First-principles data

| Compound | Space group | System | Method | Remark | Vacuum work function [eV] |
|---|---|---|---|---|---|
| WOF3 | Cmcm, No. 63 | 2D sheet, 1L | r²SCAN+SOC | - | 5.61 |
| (010) Ba2SnBi2 surface | Immm, No. 71 | film thickness 11.1 Å | GGA-PBEsol | - | 3.62 |
| (100) Mg4CuZn surface | I422, No. 97 | film thickness 6.5 Å | optB88-vdW | - | 3.62 |
| (001) HfTiGe surface | I4/mmm, No. 139 | film thickness 7.4 Å | DFT-LDA | - | 3.62 |
| (110) Nb4RhPt3 surface | P4/mmm, No. 123 | film thickness 3.9 Å | r²SCAN+SOC | - | 4.26 |
| (11-20) La2NiCuGe2 surface | P-6m2, No. 187 | film thickness 6.2 Å | HSE | - | 3.47 |
| (100) LaIrAl3 surface | I4mm, No. 107 | film thickness 8.6 Å | HSE | - | 3.83 |
| (10-10) Y3MnAl3Si2 surface | P-62m, No. 189 | film thickness 5.9 Å | HSE03 | not the ground state; doubtful | 3.08 |
| (10-10) ZrPo surface | P63/mmc, No. 194 | film thickness 13.0 Å | r²SCAN+SOC | - | 3.58 |
| (100) Hf3Al2 surface | P42/mnm, No. 136 | film thickness 7.5 Å | HISS | - | 3.84 |
| AuAg4In | P3m1 | (11-20) surface, 4.4 Å film | HSEsol | doubtful | 4.59 |
| (11-20) Mg4PtSi2 surface | R-3m, No. 166 | film thickness 6.6 Å | r²SCAN+SOC | - | 3.95 |
| Ir2In5 | - | (001)-cut slab, thickness ≈ 11 Å | HSE | - | 4.05 |
| WReSe4 | Pmmn | sheet, 2 layers | DFT-LDA | - | 4.33 |
| (001) Ba4In2O surface | I41/amd, No. 141 | film thickness 7.6 Å | HSE | - | 2.48 |
| (001) Pd6Au5Ag surface | P2/m, No. 10 | film thickness 20.6 Å | r²SCAN+SOC | - | 5.28 |
| (100) TaNbWMo3 surface | P21/m, No. 11 | film thickness 13.5 Å | HSEsol | - | 4.66 |
| ordered HfS1.6Se0.4 | - | neutral vacant Se site (Va_Se) in a sheet, supercell size: 30 atoms | HSE12s | doubtful | 4.78 |
| CaZr4Zn5 | P4/mmm | (101) surface, 13.2 Å film | r²SCAN+rVV10 | - | 3.78 |
| (11-20) AuIn2SnBi surface | P3m1, No. 156 | film thickness 6.8 Å | HSE | - | 3.96 |
| (100) Ag2Cu surface | P4/nmm, No. 129 | film thickness 9.9 Å | DFT-LDA | - | 4.63 |
| Ta5Mo2 | - | (0001) film, about 13 Å thick ({111} on the underlying cubic axes), with W for the outermost Ta | GGA-PBEsol | - | 4.23 |
| (010) VIr5 surface | Cmmm, No. 65 | film thickness 11.4 Å | GGA-PBEsol | - | 5.18 |
| (001) CaLa2Zn surface | Immm, No. 71 | film thickness 18.4 Å | r²SCAN | - | 2.53 |
| (100) Ag2Al surface | P4/nmm, No. 129 | film thickness 10.0 Å | r²SCAN+rVV10 | - | 4.24 |
| Ba2LaAg6 | - | (10-10) film, about 7 Å thick ({11-20} on the underlying hexagonal axes), with Au for the outermost Ag | GGA-PBEsol | - | 2.93 |
| (11-20) NiAgCu2 surface | R3m, No. 160 | film thickness 6.6 Å | GGA-PBEsol | - | 4.49 |
| (010) ordered Zr0.5Ti1.5N surface | Amm2, No. 38 | film thickness 6.9 Å | r²SCAN | - | 3.60 |
| Ti2PtAl3 | P63/mmc | (10-10) surface, 4.5 Å film | r²SCAN | - | 4.15 |
| Sc3O | P6322 | (11-20) surface, 13.9 Å film | GGA-PBEsol | - | 3.00 |
| (101) PtAu5Ag4 surface | P4/mmm, No. 123 | film thickness 11.3 Å | HSE | - | 4.55 |
| VTaC2 | C2/m | (100) surface, 6.5 Å film | HSE | - | 3.69 |